Calculated properties

compound	system	functional	remark	result
α-cristobalite SiO2(101) with 4.9 single silanols per nm²	reaction O-SiH(NMe2)2* + MeOH → O-SiH(NMe2)(OMe)* + HNMe2 (co-reactant's ligand exchange; following O-H* + SiH(NMe2)3 → O-SiH(NMe2)2* + HNMe2; the grafted Si is bonded to one O of the surface), 1.63 nm² cell	HSE06-D3(BJ)//r2SCAN+rVV10	not checked against measurements	energy change on reactant adsorption (adsorbed minus separated) -0.78 eV; energy of the separated products relative to the separated reactants -0.38 eV; net energy change from isolated reactants to isolated products at the most favorable site examined -0.58 eV; energy of reaction with all products still adsorbed, relative to the isolated reactants -0.80 eV; desorption energy E_des of the gaseous product 0.42 eV
pristine GaAs(110) surface with +3.0% strain applied in the surface plane	reaction Ga(CH3)3(g) → Ga(CH3)2* + CH3* (dissociative adsorption; Ga(CH3)2 goes to the As atom and CH3 to the Ga atom) at two bonded surface atoms (bare Ga and bare As), surface cell area 1.44 nm²	RPBE//r2SCAN+rVV10	not checked against measurements	energy of adsorption before reaction, with negative values for bound states 0.16 eV; energy change on going from the separated reactants to the product -0.21 eV
(111)-oriented germanium in which every top surface atom carries one H atom	etch step (*Ge)SiH3 + HCl(g) → *GeH + SiH3Cl(g) (HCl breaking the last Si-Ge back bond), 1.25 nm² supercell	HSE06-D3(BJ)//r2SCAN+rVV10	not checked against measurements	energy change on adsorption of the intact reactant (negative if bound) -0.20 eV; energy of the separated products relative to the separated reactants -0.30 eV; reaction energy ΔE_r (free reactants to adsorbed products, desorption excluded) -0.60 eV; desorption energy of the gas-phase product 0.30 eV
clean bixbyite-type In2O3(111)	etch step *InF2 + HF(g) → *InF2-F + H (on 1 O), where F is shared with In and In (HF splitting its H-F bond; once the site has reacted with 2 HF), 1.78 nm² supercell	RPBE//r2SCAN+rVV10	not checked against measurements	energy change on adsorption of the intact reactant (negative if bound) -0.65 eV; E_rxn (product minus isolated reactants) 0.46 eV
H-passivated Si(100)-(2×1), each dimer atom bonded to one H	reaction Si-H* + Mn(EtCp)2 → Si-Mn(EtCp)* + EtCpH (ligand exchange on a hydrogen-ended surface), surface cell area 1.18 nm²	HSE06-D3(BJ)//r2SCAN+rVV10	not checked against measurements; the gas's spin state is unsure	energy of adsorption before reaction, with negative values for bound states -0.58 eV; overall reaction energy, from separated reactants to separated products -0.19 eV
otherwise H-covered diamond(001)-2×1	reaction B(CH3)3(g) → B(CH3)2* + CH3* (dissociative adsorption) at the two atoms of one dimer (bare C and bare C), 1.01 nm² cell	ωB97M-V//r2SCAN+rVV10 with a CCSD(T) cluster correction	not checked against measurements	energy of adsorption before reaction, with negative values for bound states -0.46 eV; energy change on going from the separated reactants to the product -2.47 eV
amorphous Si3N4 surface terminated with 4.3 NH2 and 4.3 NH per nm²	etch step (*N)2(*NH)SiF + HF(g) → (*N)(*NH)SiF2 + *NH (HF breaking the Si-N back bond (to *N)), Si center, neighbors before reaction F (1.61 Å), N (1.70 Å), N (1.78 Å) and N (1.82 Å), scission of the 1.78 Å bond, 1.16 nm² cell	HSE06-D3(BJ)//r2SCAN+rVV10	not checked against measurements; a proton is already shared or passed in the adsorbed state; one patch of a glass that a learned potential made; one site of one small amorphous model; the surface is metastable, as it has a lower form	energy change on adsorption of the intact reactant (negative if bound) -0.71 eV
clean InAs(001)-β2(2×4)	reaction HCl(g) → Cl* + H* (dissociative adsorption) at the two atoms of one dimer (bare As and bare As), the dimer is a top one, 2.96 nm² cell	RPBE//r2SCAN+rVV10	not checked against measurements	energy of adsorption before reaction, with negative values for bound states 0.03 eV; energy change on going from the separated reactants to the product 0.70 eV